formula	symmetry	case	functional	remark	result
amorphous Si4O5N2	-	reaction Si-N + HBr → Si-Br + H-N of one molecule with one Si-N bond, at one 1.75 Å bond picked for a low transition state, with the attacked Si bonded to 2 O and 2 N, and the leaving N to 3 Si at angles of 115° and 129° to the bond	r²SCAN+rVV10	barely checked against measurements; a learned potential made the glass; probably about 0.2 eV too low, to judge by coupled cluster on molecules; the attacked bond doesn't fully break	transition-state energy (relative to the free gas and the empty glass) -0.07 eV; activation barrier (from the molecule's lowest state beside the bond) 0.36 eV
amorphous Ga-Zn oxide (Ga:Zn = 5:1)	-	O atom (bonded to 2 Ga; to 2 Ga and 1 Zn without the defect; 1.47 Å from the defect) at interstitial H (charge +1; as a hydroxyl; nearest metals Ga at 2.3 Å, Zn at 2.3 Å, Ga at 2.7 Å, Ga at 3.0 Å and Ga at 3.6 Å)	DFT (r2SCAN)	not checked against measurements; a learned potential made the glass; without the cell's charged background, about 0.2 eV higher per unit of positive charge; with the core hole its sign may differ	initial-state O 1s binding-energy shift (relative to its element's mean in the defect-free film) -0.41 eV; initial-state O 1s binding-energy shift (relative to the same atom without the defect) -0.51 eV
NbSi2	P6222	In migration by the vacancy mechanism, on Si's site, paired with a vacancy of Si, rich limits set by the pure elements or spontaneous vacancies, ignoring other compounds	PBEsol on r²SCAN geometries	the same calculation in r2SCAN missed its lab check; diffusion in real samples may be far faster	activation energy of diffusion with equilibrium vacancies (Nb-rich) 2.48 eV; activation energy of diffusion with equilibrium vacancies (Si-rich) 3.46 eV
bare, unpassivated NiSi(010) (space group No. 62, Pnma setting, b shortest)	-	C atom (bonded to 3 H and N) of intact adsorbed MeNH2, coverage 0.89 per nm²	r²SCAN ΔSCF on r²SCAN+rVV10 geometries	its lab check passed, but had no case like this; the thin slab distorts; the surface is metastable, as it has a lower form	core-level C 1s binding energy (from the Fermi level, calibrated to one measured line) 286.75 eV